We ran r2SCAN meta-GGA on MoCoPt2 (space group P4/mmm) (remark: the magnetic order is undecided) and found that its largest atomic moment is 1.93 μB, its magnetisation is 0.10 T, its size of the spin polarisation at Fermi level is 27 % and its lead of parallel spins over the best other order is -39 meV per magnetic atom.
When PbK2O3 (space group Cmc2_1) (start: r²SCAN) is calculated with GW (G0W0 from r2SCAN), the computed band gap is 3.55 eV.
We ran QSGW with the vertex on stannite SnZnAg2S4 and found that its band gap by QSGW with the vertex is 1.84 eV and its least direct gap by QSGW with the vertex is 1.84 eV.
When a neutral V_S center in Ga2GeS (space group I-42d) is calculated with r2SCAN meta-GGA, the change of the net moment by a vacancy is 0.00 μB.
When the (11-21) surface of Co6YP4 (space group P-6m2) is calculated with r2SCAN meta-GGA, the surface energy is 1.74 J/m².
We ran r2SCAN, for its lowest face on Zr5N6 (space group C2/m) and found that its surface energy is 1.30 J/m² and its work function is 2.60 eV.
We ran r2SCAN+rVV10 on Sn5Se7 (space group C2/m) and found that its computed band gap is 0.00 eV.
When Hg24Zn7NbSe32 (space group I-42m) is calculated with r2SCAN+rVV10, the bulk modulus is 56 GPa.
When IrIn6O12 (space group R-3) is calculated with r2SCAN+rVV10, the net magnetic moment is 0.00 μB per atom.
We ran r2SCAN+rVV10 on the (1 1 2) surface of WThSi2 (space group Pnma) and found that its work function is 4.13 eV.
We ran r2SCAN meta-GGA on CrNiB (space group Pnma) (no spin) and found that its volume is 8.9 Å³ per atom.
We ran r2SCAN meta-GGA on TlAu11Sr (space group C2/m) and found that its density is 15.52 g/cm³, its energy above competing phases is 64 meV/atom, its cohesive energy is 3.34 eV/atom and its states at Fermi level is 0.25 per eV per atom.